[PBE0-D3(BJ)//ωB97X-D3(BJ)] gaseous Ru(CO)(CNMe)⁺, doublet, cation of: carbonyl(methyl isocyanide)ruthenium: electronic energy of the quartet relative to the doublet = 0.26 eV
[PBE0-D3(BJ)//ωB97X-D3(BJ)] gaseous Ta(O)H⁺, doublet, cation of: hydridooxotantalum (remark: a ground state's spin is unsure): electronic energy of the quartet relative to the doublet = 0.11 eV
[r2SCAN-D4//ωB97X-D3(BJ)] gaseous Rh(NH2)2, name: diamidorhodium: electronic energy of the quartet relative to the doublet = 0.43 eV
[B2GP-PLYP-D3(BJ)//ωB97X-D3(BJ)] gaseous RhH⁻, doublet, anion of: rhodium monohydride (remark: spin-contaminated): electronic energy of the quartet relative to the doublet = 0.47 eV
[B2GP-PLYP-D3(BJ)//ωB97X-D3(BJ)] gaseous Rh(NMe2)⁻, doublet, anion of: (dimethylamido)rhodium: electronic energy of the quartet relative to the doublet = 0.05 eV
[B2GP-PLYP-D3(BJ)//ωB97X-D3(BJ)] gaseous Mo(CO)3(PF3)⁺, doublet, cation of: tricarbonyl(trifluorophosphine)molybdenum: electronic energy of the quartet relative to the doublet = 0.46 eV
[ωB97M-V//ωB97X-D3(BJ)] gaseous Ti(SH)2⁻, doublet, anion of: bis(sulfanyl)titanium (remark: a ground state's spin is unsure): electronic energy of the quartet relative to the doublet = 0.25 eV
[ωB97M-V//ωB97X-D3(BJ)] gaseous MoCp(OMe)2, name: (cyclopentadienyl)dimethoxomolybdenum: electronic energy of the quartet relative to the doublet = 0.17 eV
[ωB97M-V//ωB97X-D3(BJ)] gaseous Rh(Me-amd)⁺, doublet, cation of: (N,N'-dimethylacetamidinato)rhodium: electronic energy of the quartet relative to the doublet = 0.44 eV
[PBE0-D3(BJ)//ωB97X-D3(BJ)] gaseous Ru(dmpd), name: (2,4-dimethylpentadienyl)ruthenium: electronic energy of the quartet relative to the doublet = 0.24 eV
[ωB97M-V//ωB97X-D3(BJ)] gaseous RhMe⁺, doublet, cation of: methylrhodium: electronic energy of the quartet relative to the doublet = 0.40 eV
[B2GP-PLYP-D3(BJ)//ωB97X-D3(BJ)] gaseous PdO2⁻, doublet, anion of: palladium dioxide (remark: a ground state's spin is unsure): electronic energy of the quartet relative to the doublet = 0.17 eV